Computed values

When AgAuS2 [C2/m] is calculated with HSE06+D3(BJ) (remark: doubtful), the calculated minimum direct energy gap is 1.697 eV.

We ran HSE06 hybrid DFT on InGa2N3 [P3m1] and found that its calculated minimum direct energy gap is 1.568 eV.

We ran HSE06 hybrid DFT on LiSrP [P-6m2] (+2.4% biaxial strain in (11-20), no Poisson relaxation) and found that its calculated minimum direct energy gap is 1.707 eV, its strain energy is 8.671 meV per atom and its average in-plane stress (σ_xx + σ_yy)/2 (tensile > 0) is 2.443 GPa.

We ran B3PW91 on PbBi2SnO6 [R3] and found that its calculated minimum direct energy gap is 3.885 eV.

When CdMgSTe [Pmm2] (ε_biax = -1.5% in the (100) plane) is calculated with r2SCAN meta-GGA, the calculated minimum direct energy gap is 1.435 eV.

When LuInW2O8 [P-3m1] (at the lattice parameters of ScInW2O8) is calculated with DD-r2SCANH (remark: doubtful: the result may owe much to the strain of another method's geometry), the calculated minimum direct energy gap is 6.115 eV.

When Ag2Al2SeS3 [C2] is calculated with HSE06 hybrid DFT, the calculated minimum direct energy gap is 2.911 eV.

We ran evGW0@r2SCAN on SnSi2 [I-4m2] (ε_biax = +1% in the (001) plane) and found that its calculated minimum direct energy gap is 0.743 eV.